{"formula": "Y2GeCl2", "sg": "P-3m1", "xc": "r²SCAN+rVV10", "average electron effective mass [mₑ]": 0.32}
{"formula": "Sr2PtRhO6", "sg": "C2/m, #12", "xc": "r2SCAN", "total magnetic moment per atom [μ_B/atom]": 0.0}
{"formula": "SrCu2In3", "sg": "Cmcm, #63", "xc": "r2SCAN", "free-carrier plasma frequency [eV]": 2.80, "rms electron group velocity at EF [×10⁵ m/s]": 5.62, "λ × ρ0 [×10⁻¹⁶ Ω m²]": 38.8, "lowest Drude plasma frequency [eV]": 1.88, "maximum plasma frequency [eV]": 3.38, "ρ × λ (best axis) [×10⁻¹⁶ Ω m²]": 29.2}
{"formula": "Zn2SnGeAs4", "sg": "I-4, #82", "xc": "HSE06", "calculated band gap [eV]": 0.9}
{"formula": "Cs3(B12Cl12)I", "sg": "R-3m", "xc": "r2SCAN", "VBM-referenced center of mass of the occupied Cl 3p partial DOS [eV]": -3.59}
{"formula": "La6RuIrPt2", "sg": "R3, #146", "xc": "r2SCAN", "dNN(La–Ru) [Å]": 2.82, "dNN(La–Ir) [Å]": 2.90, "dNN(La–Pt) [Å]": 2.95}
{"formula": "Cr2Rh3Ir4", "sg": "C2/m, #12", "xc": "r2SCAN", "mean net atomic charge of Cr from Bader analysis [e]": 1.07, "mean net atomic charge of Rh from Bader analysis [e]": -0.14, "mean net atomic charge of Ir from Bader analysis [e]": -0.44}
{"formula": "Y6Bi2As3Te", "sg": "C2/m", "xc": "r²SCAN+rVV10", "EF-referenced center of mass of the occupied As 4s partial DOS [eV]": -11.14, "occupation n_4p per As atom": 4.0, "EF-referenced center of mass of the occupied As 4p partial DOS [eV]": -3.10, "occupation n_5s per Te atom": 1.6, "EF-referenced center of mass of the occupied Te 5s partial DOS [eV]": -12.38, "occupation n_5p per Te atom": 4.6}